Computed values

## amorphous InGaZnO4 of low density (5.53 g/cm³), O atom (neighbours Ga at 1.91 Å (which has 4 O), Zn at 1.99 Å (4 O), Zn at 1.99 Å (4 O), Zn at 2.07 Å (4 O); 2.94 Å from the defect) at an O vacancy (charge +1; the missing O was bonded to 1 In, 1 Ga and 1 Zn; nearest metals Ga at 1.7 Å, Zn at 1.9 Å, In at 2.3 Å, Ga at 2.8 Å and Ga at 3.3 Å)
r²SCAN results
remark: not checked against measurements; a learned potential made the glass; this form is never the stable one in HSE06
isotropic ¹⁷O hyperfine coupling: -40.4 MHz
principal ¹⁷O hyperfine value (smallest in size): -29.6 MHz
principal ¹⁷O hyperfine value (middle in size): -29.6 MHz
principal ¹⁷O hyperfine value (largest in size): -62.0 MHz

## (01-12) surface of α-AlF3 at its pentacoordinate site, reaction Al* + 3 F* + 2 SiH4(g) → Al vacancy + AlH2F(g) + 2 SiH3F(g) at a top Al atom (originally bonded to 5 F), surface unit cell of 1.92 nm²
ωB97M-V//r²SCAN+rVV10 results
remark: r2SCAN+rVV10 missed its lab check on which materials etch
overall reaction energy per atom removed: 6.52 eV